Calculated properties

Q: What does r2SCAN give for the 11 non-hydroxyl O atoms (those within 4 Å of the defect) at interstitial H (charge -1; as a hydroxyl; nearest metals Ga at 2.3 Å, Zn at 2.5 Å, Ga at 2.7 Å, Zn at 2.8 Å and Ga at 2.9 Å) in Ga-Zn-O in the amorphous phase (Ga:Zn at. ratio 2:1) (remark: not checked against measurements; a learned potential made the glass; metals trap two of the electrons; without the cell's charged background, about 0.2 eV higher per unit of positive charge)?
A: The mean initial-state O 1s binding-energy shift (relative to the same atoms without the defect) is 0.00 eV.

Q: What does r2SCAN give for the 13 O atoms (those within 4 Å of the defect) at an O vacancy (charge +2; the missing O was bonded to 2 In, 1 Ga and 1 Zn; nearest metals In at 2.3 Å, In at 2.5 Å, Ga at 2.5 Å, Zn at 2.5 Å and In at 3.3 Å) in amorphous In-Ga-Zn oxide (In:Ga:Zn = 1:2:1) (remark: not checked against measurements; a learned potential made the glass; without the cell's charged background, about 0.2 eV higher per unit of positive charge)?
A: The mean initial-state O 1s binding-energy shift (relative to the same atoms without the defect) is 0.37 eV.

Q: What does r2SCAN give for the 12 non-hydroxyl O atoms (those within 4 Å of the defect) at interstitial H (charge -1; as a hydroxyl; nearest metals Ga at 2.3 Å, Zn at 2.4 Å, In at 2.7 Å, Zn at 2.8 Å and In at 2.9 Å) in amorphous In-Ga-Zn oxide (In:Ga:Zn = 5:1:3) (remark: not checked against measurements; a learned potential made the glass; it may ionize in a larger cell; metals trap two of the electrons, and in HSE06 such forms are almost never as stable as charge +1; includes a lasting rearrangement of the glass; without the cell's charged background, about 0.2 eV higher per unit of positive charge)?
A: The mean initial-state O 1s binding-energy shift (relative to the same atoms without the defect) is 0.08 eV.

Q: What does r2SCAN give for the 12 O atoms (those within 4 Å of the defect) at an O vacancy (charge 0; the missing O was bonded to 1 In and 2 Ga; nearest metals Ga at 1.4 Å, In at 1.7 Å, Ga at 2.6 Å, Ga at 3.5 Å and Ga at 3.5 Å) in amorphous In-Ga oxide (In:Ga = 1:5) (remark: not checked against measurements; a learned potential made the glass; includes a lasting rearrangement of the glass)?
A: The mean initial-state O 1s binding-energy shift (relative to the same atoms without the defect) is -0.06 eV.

Task: estimate the r2SCAN result for the 11 O atoms (those within 4 Å of the defect) at an O vacancy (charge +2; the missing O was bonded to 2 In and 1 Ga; nearest metals Ga at 2.3 Å, In at 2.5 Å, In at 2.5 Å, Ga at 2.6 Å and In at 2.9 Å) in amorphous In-Ga oxide (In:Ga = 3:1) (remark: not checked against measurements; a learned potential made the glass; without the cell's charged background, about 0.2 eV higher per unit of positive charge).
Answer: mean initial-state O 1s binding-energy shift (relative to the same atoms without the defect) 0.26 eV

Q: What does r2SCAN give for the 13 O atoms (those within 4 Å of the defect) at an O vacancy holding one H (charge +1; as H on metal; the missing O was bonded to 3 In; nearest metals In at 2.0 Å, In at 2.3 Å, In at 2.3 Å, Zn at 3.0 Å and In at 3.4 Å) in In-Zn-O in the amorphous phase (In:Zn at. ratio 5:1) (remark: not checked against measurements; a learned potential made the glass; without the cell's charged background, about 0.2 eV higher per unit of positive charge)?
A: The mean initial-state O 1s binding-energy shift (relative to the same atoms without the defect) is 0.18 eV.

Task: estimate the r2SCAN result for the 11 non-hydroxyl O atoms (those within 4 Å of the defect) at interstitial H (charge -1; as a hydroxyl; nearest metals Zn at 2.4 Å, Zn at 2.4 Å, Zn at 2.5 Å, Zn at 2.8 Å and In at 2.9 Å) in amorphous InGaZnO_x (In/Ga/Zn molar ratio 1/1/2) (remark: not checked against measurements; a learned potential made the glass; it may ionize in a larger cell; metals trap two of the electrons, and in HSE06 such forms are almost never as stable as charge +1; includes a lasting rearrangement of the glass; without the cell's charged background, about 0.2 eV higher per unit of positive charge).
Answer: mean initial-state O 1s binding-energy shift (relative to the same atoms without the defect) -0.01 eV